B2AlAs3 [Imm2] by SevenNet-l3i5 (machine-learned potential) => elastic-constant Debye temperature TD 399.7 K
cadmium tin arsenide [R-3m] by MACE-MPA-0 (machine-learned potential) => elastic-constant Debye temperature TD 220.7 K [expt.: CdSnAs2 (chalcopyrite, I-42d): Debye temperature 234 K (calorimetric, 0 K value, low-temperature specific heat)]
rock-salt indium phosphide [Fm-3m] by PBEsol => elastic-constant Debye temperature TD 318.4 K [expt.: InP (sphalerite, F-43m): Debye temperature 412 K (140 K, calorimetric, from heat capacity at the stated temperature)]
Cu2CoSnTe4 [C2] by PET-OMat-S (machine-learned potential) => elastic-constant Debye temperature TD 179.3 K
MgZn4O5 [P6_3mc] by MACE-MPA-0 (machine-learned potential) => elastic-constant Debye temperature TD 420.8 K
NaLaHf2O6 [Cmmm] by PBE => elastic-constant Debye temperature TD 488.3 K
In4GaPSb4 [Cm] by MACE-MPA-0 (machine-learned potential) => elastic-constant Debye temperature TD 199.3 K
In4Al4As3Sb5 [Pmm2] by PET-OMat-S (machine-learned potential) => elastic-constant Debye temperature TD 243.6 K